Calculated properties

With transition-state theory on ωB97M-V//r2SCAN+rVV10, we obtain for HfCl4 adsorbed on a full inhibitor layer of methanesulfonic acid (bound by MeSO3H + OH* → CH3SO3* + H2O; 3.4 per nm²) on non-crystalline SiO<sub>2</sub> with 4.1 surface OH groups per square nanometer (1.45 nm² supercell, gas pressure 10 Pa) (remark: not checked against measurements; one patch of a glass that a learned potential made; the slab has a lower form; with estimated vibrations) a log10 of the equilibrium fractional coverage by the intact molecule, ignoring reactions (250 °C) of -0.6.

Calculations on (cyclopentadienyl)tris(dimethylamido)hafnium adsorbed on a full inhibitor layer of 1,2,4-triazole (bound by triazole → C2H3N3*; 2.7 per nm²), less one molecule per cell, on clean (110) surface of tungsten (1.48 nm² supercell, gas pressure 10 Pa) with transition-state theory on r2SCAN+rVV10 (remark: not checked against measurements; with estimated vibrations) yield a log10 of the equilibrium fractional coverage by the intact molecule, ignoring reactions (250 °C) of 0.0.